lithium gold fluoride (Li2AuF6) (P42/mnm), transition: Néel by r2SCAN fit to orders -> T_N^MF (total-energy mapping) 114 K, paramagnetic Curie temperature θp by total-energy mapping of magnetic orders -114 K, width of the magnon spectrum from mapping the energies of magnetic orders onto a spin model 59 meV, spin-wave speed c from a spin model fitted to the energies of magnetic orderings 42.9 km/s
indium zirconium nitride (InZr3N5) (P-1) by DFT (r2SCAN) -> cell volume per atom 14 Å³/atom
MnHf2TaN5 (C2/m) by DFT (r2SCAN) -> D_calc 9.72 g/cm³, decomposition energy ΔEd (compound minus competing phases) 27 meV per atom, cohesive energy (E_coh) 6.75 eV/atom
copper zinc iodide (Cu2ZnI4) (I-42m) by DFT (r2SCAN) -> B0 23 GPa
NiCr2ZrO6 (P-1) by r2SCAN+U+rVV10 -> E_form -2.5 eV/atom
CsCl-type InLa by DFT (r2SCAN) -> magnetic moment per atom 0.0 Bohr magnetons per atom
lead oxide (Pb3O2) (Cmme) by r2SCAN+rVV10 -> E_form -0.9 eV/atom
lithium arsenide (P63/mmc) by r2SCAN+rVV10 -> B0 37 GPa
manganese(II) selenide (P4/nmm) by DFT (r2SCAN) -> B0 16 GPa
intermetallic LiFe3Pd4Al8 (Pm-3m), double counting: fixed, bands: pbesol, kelvin: 600 by PBEsol+DMFT at 600 K with a fixed double counting, paramagnetic -> paramagnetic DMFT band gap 0.0 eV, DMFT mass enhancement 2.59, DMFT Sommerfeld coefficient per mole of formula units 66.2 mJ/(mol K²), maximum single-axis long-lived local moment of the paramagnetic phase from DMFT 1.01 μB, largest instantaneous local magnetic moment along one axis from DMFT 1.84 μB
lanthanum magnesium telluride (La2Mg2Te5) (P42/nmc) by DFT (r2SCAN) -> D_calc 5.06 g/cm³, decomposition energy ΔEd (compound minus competing phases) 27 meV per atom, cohesive energy (E_coh) 4.01 eV/atom
Mg3MnScN4 (P2/c) by DFT (r2SCAN) -> maximum on-site magnetic moment 2.83 μB, magnetization 0.00 T, min(E_non-FM) − EFM -291 meV per magnetic atom
Ge2MoO6 (C2/c) by r2SCAN+U -> maximum on-site magnetic moment 1.07 μB, magnetization 0.20 T, min(E_non-FM) − EFM 1 meV per magnetic atom
VNbSrKO6(001) (Fddd) by DFT (r2SCAN) (remark: perhaps lowered by a distortion) -> surface formation energy 0.9 J/m2
zinc zirconium sulfide (Zn2ZrS4) (P-31m) by r2SCAN+rVV10 -> cell volume per atom 21 Å³/atom
Nb3Mn3BeSi2 (P-62m), (10-10) surface by DFT (r2SCAN) -> surface formation energy 2.7 J/m2